Computed values

DFT (r2SCAN) run on amorphous InGaZnO4, Zn atom (with a share of the trapped electrons; neighbours O at 1.89 and 2.01 Å; nearest metal Ga at 2.48 Å; 1.63 Å from the defect) at an O vacancy (charge 0; the missing O was bonded to 1 Ga and 2 Zn; nearest metals Zn at 1.6 Å, Ga at 1.7 Å, Zn at 1.8 Å, Zn at 2.7 Å and Zn at 3.3 Å) (remark: a learned potential made the glass) finished: excess s-electron population in the atomic sphere over that of the same atom in the absence of the defect = 0.06
ωB97X-D3(BJ) run on gaseous MoCl6, name: molybdenum hexachloride finished: zero-point energy EZP = 0.220 eV, lowest harmonic frequency = 46 cm⁻¹, harmonic wavenumber of the highest-frequency mode = 426 cm⁻¹
DFT (r2SCAN) run on Ir self-diffusion along the coincidence interface of Ir(111) with N-terminated TiN(111), commensurate 16:13 interface supercell, rotated 13.9°, TiN strained 0.8%/0.8% (remark: this method missed its lab check; an idealized interface) finished: total activation energy for diffusion along [-101] = 1.77 eV, total activation energy for diffusion along [1-21] = 1.77 eV, activation energy in the easiest direction minus the bulk value = -2.56 eV
r2SCAN-D4//ωB97X-D3(BJ) run on gas-phase dissociative electron attachment e⁻ + YMe3 → YMe2 + CH3⁻ (remark: not checked against measurements) finished: thermochemical threshold at 0 K = 2.70 eV
DFT (r2SCAN) run on SiO2, primary knock-on silicon atom, α-quartz structure, bonded to 4 O, 180-atom cell at 0 K, kicked about 3° off the line of one of its bonds, away from that neighbour, 66° from pointing at a bonded neighbour, 68° from the c axis, on a line that passes 1.4 Å from the Si atom 4.7 Å ahead, one trajectory after a recoil of 39.1 eV (remark: not checked against measurements) finished: stored energy E_stored of the displacement damage after structural relaxation = 7.46 eV
PBEsol on HSE06 geometries run on diamond cubic Si (Fd-3m, #227), interstitial carbon adjacent to a substitutional antimony atom (C(i)–Sb(Si)), charge 0, spin 1/2, about Cs symmetry, nucleus: Si with 3 Si at 2.35 to 2.37 Å and 1 Sb at 2.66 Å, 5.86 Å from the atom with the most spin finished: integrated spin magnetization in the atom's Voronoi volume = 0.080 electrons
B2GP-PLYP-D3(BJ)//ωB97X-D3(BJ) run on gaseous TaH2F⁻, quartet, anion of: fluorodihydridotantalum (remark: the doublet is spin-contaminated, so the true gap may differ much; a ground state's spin is unsure) finished: electronic energy difference E(doublet) − E(quartet) = 0.05 eV
scalar-relativistic CCSD(T) run on isolated Be⁰–Os⁰ atom pair, energy: CM frame, scattering: classical, potential: repulsive part, state: lowest found (remark: not checked against measurements) finished: transport cross section at 100 eV = 2.35 Å², transport cross section at 300 eV = 1.33 Å², transport cross section at 1000 eV = 0.629 Å², transport cross section at 3000 eV = 0.279 Å²
r2SCAN + transition-state theory with r2SCAN vibrations run on atomic silicon adsorbed on the Si-terminated (021) surface of TiSi2 in the C49 structure, ideal truncation of the bulk crystal (remark: this method missed its lab check on pure metals' adatoms; a lower path may exist; another, rearranged cut of this plane is lower; this ideal face wouldn't be stable in equilibrium) finished: log10[Dd (cm²/s)] across [100] at T = 300 °C = -11.2
HSE06 on r2SCAN geometries (VASP) run on SiC (P63mc), interstitial He at the stacking fault (4,1) on (0001), 4H polytype, Zhdanov numbers counted towards the Si face, charge 0 (remark: not checked against measurements) finished: energy of segregation to the preferred site within or next to the fault (negative when segregation is favored) = -0.009 eV
PBE0-D3(BJ)/SMD//B3LYP-D4 with 12 explicit outer waters run on dissociation of [In(SO4)(H2O)5]⁺ into [In(SO4)(OH)(H2O)4] and H⁺ in aqueous solution, ligand, in any protonation state: sulfate (remark: the same calculation in ωB97M-V/SMD missed its lab check; the method's mean absolute error on like measurements is 2.2 log units) finished: −log₁₀ Ka (T = 25 °C) = 4.4
ωB97M-V//ωB97X-D3(BJ) run on gas-phase ion-pair process e⁻ + ZrCl(NH2) → ZrCl⁺ + NH2⁻ + e⁻ (remark: not checked against measurements; a ground state's spin is unsure) finished: thermochemical threshold at 0 K = 10.31 eV
transition-state theory on r2SCAN+rVV10 run on bare molybdenum(110), 1-hexyne adsorbed, 10 Pa gas pressure, 1.12 nm² cell finished: log10 of the equilibrium fractional coverage of the molecular (non-dissociated) precursor state at 250 °C, ignoring its reactions = 0.0
DFT (r2SCAN) run on zinc-blende Si0.5Ge0.5, selenium substituting for silicon (SeSi), ordered alloy, q = 0 (remark: such values missed their lab check; one k-point can split like atoms by about 0.3 eV; the frozen core may make Si's shifts 10 to 20% too large) finished: initial-state contribution to the Si 2p XPS binding-energy shift from the pristine crystal, averaged over 6 atoms 3.9 Å from the defect centre = 0.07 eV, initial-state contribution to the Si 2p XPS binding-energy shift from the pristine crystal, averaged over 5 atoms 4.0 Å from the defect centre = 0.04 eV
r2SCAN+rVV10//rev-vdW-DF2 run on reaction 2 RuAl(s) + Ru(chd)(CO)3(g) → Al2O3(s) + 3 Ru(s) + 7 C(s) + 2 CH4(g), chd: 1,3-cyclohexadiene (remark: this method missed its lab check, putting depositions too far uphill) finished: reaction energy without zero-point or thermal corrections = -12.07 eV, Gibbs free energy of reaction at 200 °C and 1 bar partial pressure of each gas = -11.90 eV, Gibbs free energy of reaction at 300 °C and 1 bar partial pressure of each gas = -11.85 eV, Gibbs free energy of reaction at 400 °C and 1 bar partial pressure of each gas = -11.79 eV
hybrid DFT (HSE06) run on interstitial hydrogen close to the interface of a HfO2/SiO2 bilayer on (001)-oriented Si0.75Ge0.25 biaxially strained to the Si lattice constant, depth 6.6 Å in Si0.75Ge0.25 from interface 4 between its lower (001) face and SiO2, coordinated by 2 Si at q = +1, by 1 Si at q = -1 (remark: one site in one model) finished: spin-only total magnetic moment of the supercell, charge state 0 = 1 Bohr magnetons, closest-neighbor bond length of the H atom, to Si, charge state 0 = 1.609 Å, IAO atomic charge of H for the defect in charge state 0 = -0.11 e, Hirshfeld spin on the main spin-bearing atom, Si, q = 0 = 0.23 Bohr magnetons
ωB97M-V//ωB97X-D3(BJ) run on gas-phase dissociative electron attachment e⁻ + ZnEt(SiMe3) → Zn(SiMe3)⁻ + C2H5 (remark: not checked against measurements) finished: thermochemical threshold at 0 K = 1.86 eV
LAK + Boltzmann transport with a constant mean free path run on LaAuIn (P-62m), r2SCAN structure (remark: the same calculation in r2SCAN missed its lab check; so anisotropic that a polycrystal's value can lie far from the mean) finished: ordinary low-field Hall coefficient RH for B ∥ a at 295 K (negative for electrons) = 3.97 ×10⁻¹⁰ m³/C, 295 K low-field ordinary Hall coefficient (B along c, electrons negative, holes positive) = 14.5 ×10⁻¹⁰ m³/C, ordinary Hall coefficient R0 in the weak-field limit at 295 K, averaged over directions (negative for electron-like carriers) = 7.48 ×10⁻¹⁰ m³/C
DD-r2SCAN run on monoclinic HfO2 (P21/c), Te on O's site, on the O site with 4 Hf neighbours at a mean 2.20 Å, net spin 0 μB at charge +4 and 1 μB at charge +3 (remark: it has rearranged away from the named sites; one charge is never the lowest (negative U); an unsure charge correction; such values missed their lab check) finished: reorganisation energy λ for q = +4, starting at the q = +3 equilibrium geometry = 1.65 eV, Huang–Rhys factor in charge state +4, starting from the geometry of charge state +3 = 46, effective vibrational energy ħΩ of the charge +4 state along the +4/+3 configuration coordinate = 32 meV, reorganisation energy λ for q = +3, starting at the q = +4 equilibrium geometry = 1.50 eV, Huang–Rhys factor in charge state +3, starting from the geometry of charge state +4 = 51, effective vibrational energy ħΩ of the charge +3 state along the +4/+3 configuration coordinate = 25 meV
rev-vdW-DF2 run on Rh(110) slab with a single Ge-for-Rh substitution at 4.0 Å depth finished: vertical offset of Ge above the highest atoms of the clean substrate = -3.92 Å, deviation of the germanium atom from the regular lattice position = 0.04 Å, nearest-neighbor Ge–Rh distance = 2.66 Å, Bader net atomic charge Q(Ge) = 0.52 e, maximum relaxation distance of any host atom = 0.03 Å
DFT (r2SCAN) run on C11b WSi2(110) / 4 atomic planes of hcp Ru(0001) / C11b WSi2(110) junction, bottom layer first, 1, 3 and 1 surface cells matched in that order, strain at most 2.5%, close-packed rows parallel (remark: an idealized interface; a lower structure may exist) finished: interlayer spacing (between the lower WSi2 and the Ru) = 2.17 Å, minimum Si-Ru distance between the bottom WSi2 layer and the Ru layer = 2.35 Å, minimum W-Ru distance between the bottom WSi2 layer and the Ru layer = 2.69 Å
PBE0-D3(BJ)//ωB97X-D3(BJ) run on gas-phase ligand exchange Cu(dmap)2 + BH3 → CuH(dmap) + BH2OCH(CH2N(CH3)2)(CH3), dmap: 1-dimethylamino-2-propoxide (remark: not checked against measurements) finished: transition-state enthalpy at 298 K (relative to the separated reactants, doublet path, step 2 of 2) = -72.3 kJ/mol
r2SCAN + Landauer transport run on fcc Cu Σ13 (320)[001] symmetric tilt GB with O at the boundary, interstitial solute, N/A = 1.45 nm⁻² (remark: this method missed its lab check on pure metals' clean boundaries; may not be converged) finished: segregation-induced change in GB specific resistance = 0.164 fΩ m², area-specific resistance = 0.282 fΩ m², average probability of electron reflection = 24.7 %, areal Landauer conductance = 0.8773 ×10¹⁵ S/m²
transition-state theory on r2SCAN+rVV10 (no better than guessing on published processes) run on Ge(100)-(2×1), with one H on each dimer atom versus amorphous SiO2 with 4.1 OH per nm², initial uptake of SiH3Cl with no inhibitor, precursor at 10 Pa (remark: this method missed its lab check on sticking probabilities; first steps on ideal surfaces, not a film's selectivity; one patch of a glass that a learned potential made; the slab has a lower form; this approach missed its lab check on selectivity) finished: common logarithm of the H-terminated Ge to SiO2 uptake-rate ratio at T = 400 °C = -5.7, common logarithm of the H-terminated Ge to SiO2 uptake-rate ratio at T = 500 °C = -4.7, common logarithm of the H-terminated Ge to SiO2 uptake-rate ratio at T = 600 °C = -4.0
ωB97X-D3(BJ) run on gaseous ZrEtCl3⁺, doublet, cation of: trichloro(ethyl)zirconium finished: charge on the Zr atom from Hirshfeld population analysis (HPA) = 0.74 e, Hirshfeld partial charge on the ethyl (Et) ligand = 0.45 e, per-atom Cl Hirshfeld charge = -0.06 e, integrated spin density on the Zr atom (Hirshfeld partitioning) = 0.18, ethyl ligand spin population from Hirshfeld analysis = 0.79, spin population (Hirshfeld) of each chlorine atom = 0.01
r2SCAN+rVV10 run on Pb-doped polar orthorhombic ZrO2 (Pca2₁) with Pb on 3.12% of cation sites and charge-compensating vacancies on 1.56% of O sites, zero external stress, one Zr31PbO63 SQS supercell, one domain, index 1 for the long axis and 3 for the polar axis, pointing along P relative to fluorite (remark: not checked against measurements) finished: C11 = 358 GPa, C22 = 356 GPa, C33 = 355 GPa, C23 = 116 GPa, C13 = 103 GPa, C12 = 134 GPa
DFT (r2SCAN) run on O-vacancy defect near the interface between Al2O3 and Al0.25Ga0.75N(0001), 3.0 Å into amorphous Al2O3 from interface 1 (Ga face, (0001), of Al0.25Ga0.75N), site bonded to 4 Al (remark: one site in one model; the same calculation in HSE06 missed its lab check) finished: thermodynamic charge transition level ε(+1/0) referenced to the Al0.25Ga0.75N valence band maximum = 2.82 eV
r2SCAN+rVV10 run on individual K atom on free-standing graphene with a pore-6 defect (six atoms of one ring removed) and 6 O substitutionals on the rim sites, where the atom settles on the sheet finished: QTAIM charge of K = 0.92 e, shortest K-O distance = 2.81 Å
ωB97M-V//ωB97X-D3(BJ) run on gaseous BH(OiPr)⁻, anion of: hydrido(isopropoxo)boron finished: GS spin multiplicity = 1
harmonic transition-state theory on RPBE//rev-vdW-DF2 run on HCO(ads) → CO(ads) + H(ads) on the Co(0001) surface (remark: the saddle is mainly another motion than the bond's breaking) finished: log10 of the forward rate coefficient in s⁻¹ at 200 °C = 12.0, log10 of the forward rate coefficient in s⁻¹ at 300 °C = 12.3, log10 of the forward rate coefficient in s⁻¹ at 400 °C = 12.5, log10 of the backward rate constant in site⁻¹ s⁻¹ at 300 °C and unit coverages = 0.3
r2SCAN + SOC + Boltzmann transport with a constant mean free path run on LuCuSn (P63/mmc, #194), relaxed using the r2SCAN functional (remark: the same calculation in r2SCAN missed its lab check; the mean Hall coefficient's sign depends on the scattering that is assumed) finished: ordinary low-field Hall coefficient RH for B ∥ a at 295 K (negative for electrons) = -1.02 ×10⁻¹⁰ m³/C, 295 K low-field ordinary Hall coefficient (B along c, electrons negative, holes positive) = -1.28 ×10⁻¹⁰ m³/C, ordinary Hall coefficient R0 in the weak-field limit at 295 K, averaged over directions (negative for electron-like carriers) = -1.11 ×10⁻¹⁰ m³/C
ωB97X-D3(BJ) run on the gas-phase ligand exchange SiH2Cl2 + SiH2Cl2 → SiHCl3 + SiH3Cl finished: Si-H distance (reacting bond in the reactant) = 1.47 Å, Si-H Mayer bond order (reacting bond in the reactant) = 0.94, Si-Cl distance (reacting bond in the reactant) = 2.04 Å, Si-Cl Mayer bond order (reacting bond in the reactant) = 1.18, Hirshfeld charge on the Si in the reactant = 0.35 e